Calculated properties

| Formula | Space group | Case | Theory | Result | experiment |
|---|---|---|---|---|---|
| AuSb2 | Pa-3 | at 4 GPa | DFT (PBEsol) | bulk modulus K 108 GPa | - |
| D022 VAl3 | I4/mmm | - | DFT (PBEsol) | mean carrier speed at the Fermi energy 2.139 10⁵ m/s | - |
| Al2PSb | P3m1 | - | HSE06 hybrid DFT | theoretical smallest direct gap 0.827 eV | - |
| Li2PdO2 | Immm | - | PBE0@PBE | theoretical smallest direct gap 4.470 eV | - |
| shandite Ni3Sn2S2 | - | -1.2% uniaxial strain along [0001] | r2SCAN meta-GGA | DOS within ~0.2 eV of EF 0.420 states/eV per atom; E_strained − E_unstrained 1.072 meV atom⁻¹; axial stress under uniaxial loading (tensile positive) -1.791 GPa | - |
| zinc-blende SiC | - | -3% uniaxial strain along [001] | PET-OMAD-S (machine-learned potential) | lattice thermal conductivity at 300 K, averaged over x, y and z 494.8 W/(m·K); phonon thermal conductivity perpendicular to the c-axis at 300 K 506.1 W/(m·K); c-axis κ_lat at 300 K 472.3 W/(m·K); lattice thermal conductivity (κxx + κyy + κzz)/3 at 300 K with one isotope per element 581.6 W/(m·K) | unstrained SiC (β (3C), F-43m): thermal conductivity = 490 W/(m K) (single crystal, 300 K) |
| ordered Rb0.25Na0.75Br | Pm-3m | - | DFT (PBEsol) | conduction-band effective mass 0.34 mₑ | - |
| wurtzite CdS | P6_3mc | - | PET-MAD-S 1.6 (machine-learned potential) | E − EZB -5.41 meV atom⁻¹ | - |